Simulation summary

Calculations on Ag_i migration in rhodium silicide (RhSi) (Pnma) (axes b < a < c) with r²SCAN yield a Bader charge on Ag in the most stable configuration of -0.05 e, an Ag magnetic moment in the lowest-energy configuration of 0 μB, a ΔV_rel (ground state) of 24.2 Å³, a minimum Ag-Si distance in the ground state of 2.48 Å and a minimum Ag-Rh distance in the ground state of 2.72 Å.